{"formula": "lead palladium bromide (Pb2PdBr6)", "sg": "P21/c", "xc": "r2SCAN+rVV10", "D_calc [g cm⁻³]": 6.35, "energy above the lowest-energy combination of other phases [meV per atom]": 1, "atomisation energy per atom [eV/atom]": 3.01}
{"formula": "potassium lutetium copper sulfide (K3Lu2Cu3S6)", "sg": "C2/m", "xc": "r²SCAN", "D_calc [g cm⁻³]": 4.54, "energy above the lowest-energy combination of other phases [meV per atom]": 20, "atomisation energy per atom [eV/atom]": 4.36}
{"formula": "TaCo2Ni intermetallic", "sg": "P4/mmm", "xc": "r²SCAN", "D_calc [g cm⁻³]": 12.54, "energy above the lowest-energy combination of other phases [meV per atom]": 12, "atomisation energy per atom [eV/atom]": 5.69, "density of states at the Fermi energy [per eV per atom]": 0.26}
{"formula": "lutetium silver telluride (LuAgTe2)", "sg": "P3m1", "xc": "r2SCAN+rVV10", "D_calc [g cm⁻³]": 7.31, "energy above the lowest-energy combination of other phases [meV per atom]": 39, "atomisation energy per atom [eV/atom]": 4.13, "experiment": "density = 8.06 g/cm³ (trigonal, CuScS2 type, X-ray)"}
{"formula": "Zr3O2N2F2", "sg": "P-3m1", "xc": "r²SCAN", "D_calc [g cm⁻³]": 5.95, "energy above the lowest-energy combination of other phases [meV per atom]": 109, "atomisation energy per atom [eV/atom]": 6.80}
{"formula": "TlVO3", "sg": "Pbcm", "xc": "r2SCAN+rVV10", "D_calc [g cm⁻³]": 6.25, "energy above the lowest-energy combination of other phases [meV per atom]": 5, "atomisation energy per atom [eV/atom]": 5.28, "experiment": "density = 6.09 g/cm³ (290 K)"}
{"formula": "rhombohedral NbMgF6", "xc": "r²SCAN", "D_calc [g cm⁻³]": 3.26, "energy above the lowest-energy combination of other phases [meV per atom]": 13, "atomisation energy per atom [eV/atom]": 5.15}
{"formula": "Y2AcPd intermetallic", "sg": "Pnma", "xc": "r²SCAN", "D_calc [g cm⁻³]": 6.77, "energy above the lowest-energy combination of other phases [meV per atom]": 37, "atomisation energy per atom [eV/atom]": 4.40, "density of states at the Fermi energy [per eV per atom]": 0.90}
{"formula": "TiGe3O8", "sg": "P-4m2", "xc": "r2SCAN+rVV10", "D_calc [g cm⁻³]": 4.50, "energy above the lowest-energy combination of other phases [meV per atom]": 269, "atomisation energy per atom [eV/atom]": 5.33}
{"formula": "CeRh2In intermetallic", "sg": "Fm-3m", "xc": "PBE", "D_calc [g cm⁻³]": 9.95, "energy above the lowest-energy combination of other phases [meV per atom]": 9, "atomisation energy per atom [eV/atom]": 5.15, "density of states at the Fermi energy [per eV per atom]": 1.83}
{"formula": "RhCu6Au intermetallic", "sg": "Cmcm", "xc": "r²SCAN", "D_calc [g cm⁻³]": 11.25, "energy above the lowest-energy combination of other phases [meV per atom]": 10, "atomisation energy per atom [eV/atom]": 4.04, "density of states at the Fermi energy [per eV per atom]": 0.32}
{"formula": "copper indium selenide (CuIn5Se8)", "sg": "P-42m", "xc": "r2SCAN+rVV10", "D_calc [g cm⁻³]": 5.48, "energy above the lowest-energy combination of other phases [meV per atom]": 1, "atomisation energy per atom [eV/atom]": 3.42}